{"compound": "Si₆C₅Sn", "space_group": "Pmm2, #25", "method": "MACE-MPA-0 (machine-learned potential)", "volume [Å3/atom]": 12}
{"compound": "InAs", "system": "(110)-oriented slab, ≈13-Å-thick layer", "method": "DFT (r2SCAN)", "electron affinity [eV]": 4.2}
{"compound": "ordered GaTe₀.₇₅Se₀.₂₅", "space_group": "P3̄m1, #164", "system": "Sb_{Te} (site 3 of 3), 1/18 substitution", "method": "DFT (LDA)", "remark": "doubtful: it includes the strain energy of another functional's geometry", "ΔE_sub [eV]": 1.0}
{"compound": "InGa₂Al₃As₂P₄", "space_group": "P1, #1", "method": "optB88-vdW", "remark": "doubtful: it includes the strain energy of another functional's geometry", "mixing energy relative to InGa₂Al₃P₆ and InGa₂Al₃As₆ in the Cm structure [meV/atom]": 5.499}
{"compound": "ordered Sc₀.₇₅In₀.₂₅N", "space_group": "R3̄m, #166", "system": "neutral V_{Sc} (site 2 of 2), supercell of 32 atoms", "method": "DFT-PBEsol", "average nearest-neighbor outward relaxation at the defect site [Å]": 0.135, "largest displacement magnitude among host-lattice atoms [Å]": 0.135}
{"compound": "(112̄0) Cu₂AlGaO₄ surface", "space_group": "P3̄m1, #164", "system": "thickness t = 4.4 Å", "method": "PBE+D3(BJ)", "electron affinity [eV]": 3.9}
{"compound": "In₂GaSe₃", "space_group": "P1, #1", "system": "Cd_{Ga} (site 2 of 2), 1/6 substitution", "method": "PBE+D3(BJ)", "ΔE_sub [eV]": 0.8}
{"compound": "TiNi₂AuZn₂", "space_group": "P4mm, #99", "system": "neutral Bᵢ, supercell of 24 atoms", "method": "WC", "density of states within about 0.4 eV of the Fermi energy [states/eV per atom]": 0.626}
{"compound": "La₂Zn₆SnGe₂", "space_group": "Amm2, #38", "method": "DFT (r2SCAN)", "volume [Å3/atom]": 20}
{"compound": "(112̄0) CaMgTe₂ surface", "space_group": "P3m1, #156", "system": "thickness t = 11.8 Å", "method": "DFT-PBEsol", "E_surf [J m-2]": 0.3}
{"compound": "(100) eta2-AlCu surface", "system": "thickness t = 10.8 Å", "method": "DFT-PBE", "work function Φ [eV]": 4.0}
{"compound": "(100) CrCS surface", "space_group": "Pmn2₁, #31", "system": "thickness t = 4.3 Å", "method": "DFT (r2SCAN)", "remark": "doubtful: the cell's symmetry or starting geometry may have kept it from a lower structure", "electron affinity [eV]": 4.2}
{"compound": "(010) ordered Sn₀.₅Ge₀.₅Te surface", "space_group": "Cm, #8", "system": "thickness t = 6.4 Å", "method": "DFT-PBE", "IP [eV]": 4.7}
{"compound": "(001) ordered Hf₀.₅Zr₀.₅O₂ surface", "space_group": "P2₁, #4", "system": "thickness t = 5.3 Å", "method": "DFT-PBE", "electron affinity [eV]": 1.6}
{"compound": "Ni2GeSi", "space_group": "Pmc21", "system": "(010) surface, 5.6 Å film", "method": "DFT-PBEsol", "work function Φ [eV]": 4.5}
{"compound": "BaAu₂O₄", "space_group": "I4₁/a, #88", "system": "neutral V_{Au}, supercell of 28 atoms", "method": "DFT (LDA)", "average nearest-neighbor outward relaxation at the defect site [Å]": 0.165, "largest displacement magnitude among host-lattice atoms [Å]": 0.252}
{"compound": "NbAs", "space_group": "I41md", "system": "(100) surface, 5.2 Å film", "method": "DFT-PBEsol", "E_surf [J m-2]": 2.6}
{"compound": "ordered Zr₀.₇₅Ti₀.₂₅O₂", "space_group": "I4̄2m, #121", "system": "neutral Tiᵢ, vs. pure elements, 24 atoms/cell", "method": "DFT-PBEsol", "ΔE_f [eV]": 0.9}
{"compound": "(112̄0) hcp Pt surface", "system": "thickness t = 8.3 Å", "method": "PET-OMat-S (machine-learned potential)", "E_surf [J m-2]": 1.7, "measured": "Pt (Fm-3m): mean surface energy 2.28 J/m² (at the melting point)"}
{"compound": "GaAlInP₃", "space_group": "P3m1, #156", "method": "PBEsol+D3(BJ)", "calculated VBM–CBM gap [eV]": 1.1}
{"compound": "Cs₂PbSnI₆", "space_group": "P4/mmm, #123", "method": "SevenNet-l3i5 (machine-learned potential)", "K_0 [GPa]": 20}
{"compound": "hexagonal LiI", "system": "Br_{I}, 1/18 substitution", "method": "DFT-PBE", "unit-cell parameter a [Å]": 4.554, "unit-cell parameter c [Å]": 7.378, "avg. dopant–NN distance (4 neighbors) [Å]": 2.601, "volume change per atom [%]": -1.382}
{"compound": "PtNi₃Al₄", "space_group": "P4/mmm, #123", "method": "SCAN", "density of states within about 0.4 eV of the Fermi energy [states/eV per atom]": 0.400}
{"compound": "Hf₂Al₃", "space_group": "Fdd2, #43", "method": "DFT-PBEsol", "volume [Å3/atom]": 18}